{"formula": "C2Co6GaMg", "sg": "Fm-3m", "case": "neutral vacancy on the C sublattice, pure-element reservoirs, 40-atom supercell", "xc": "N12", "remark": "doubtful: it includes the strain energy of another functional's geometry", "defect formation enthalpy ΔHf [eV]": 1.59}
{"formula": "AlGa3Mg2O8", "sg": "C2/m", "case": "neutral vacancy on the Mg sublattice, 28 atoms per supercell", "xc": "HLE17", "total spin moment ms of the cell [μB]": 1.996, "maximum local spin moment [μB]": 0.408}
{"formula": "CoPS", "sg": "P2_1/c", "xc": "PET-OMat-S (machine-learned potential)", "modulus of rigidity (Hill average) [GPa]": 102.5, "aggregate Young's modulus Y (VRH) [GPa]": 248.2, "Hill-averaged Poisson ratio": 0.210, "longitudinal sound speed in the polycrystalline material [km s⁻¹]": 7.503, "aggregate shear-wave velocity VS [km s⁻¹]": 4.545, "θD^el [K]": 626.5}
{"formula": "Ge5O28Si3Y8", "sg": "P1", "xc": "DFT-PBEsol", "atomic volume [Å3/atom]": 12.6}
{"formula": "Cd2ZnS2Se", "sg": "Cmc21", "xc": "Stillinger-Weber (force field)", "bulk modulus [GPa]": 66}
{"formula": "MgS2Se2Ta2", "sg": "Pnnm", "xc": "DFT (LDA)", "remark": "doubtful: it includes the strain energy of another functional's geometry", "ΔEf [eV per atom]": -1.17}
{"formula": "CaBiS2Cl", "sg": "C2/m", "case": "(100) surface, 6.6 Å film", "xc": "DFT-PBEsol", "γ_surf [J/m²]": 0.46}
{"formula": "ScHf3Al8", "sg": "P3m1", "xc": "DFT-r2SCAN", "a-axis length [Å]": 5.245, "lattice parameter c [Å]": 8.699}
{"formula": "PtS4Sn", "sg": "P3m1", "case": "neutral antisite Sn on the Pt sublattice, 24 atoms per supercell", "xc": "HSE06@PBE", "calculated largest energy gap near the Fermi level [eV]": 1.400, "calculated E_LUMO − E_HOMO [eV]": 1.400}
{"formula": "PdPtSe3Te", "sg": "Pc", "case": "(010) facet, film 18.0 angstroms in thickness", "xc": "DFT-PBEsol", "γ_surf [J/m²]": 0.67}
{"formula": "Hf3AlC", "sg": "Cmcm", "case": "N substituting for C, 1 in 6", "xc": "DFT-r2SCAN", "a-axis length [Å]": 3.335, "cell parameter along the b axis [Å]": 11.44, "lattice parameter c [Å]": 8.966, "average of the 6 shortest interatomic distances from the doping site [Å]": 2.257, "volume change per atom [%]": -0.680}
{"formula": "beta-GaN", "case": "Br substituting for N, substitution level 1/16", "xc": "WC", "remark": "doubtful: it includes the strain energy of another functional's geometry", "substitution energy E_sub [eV]": 4.44}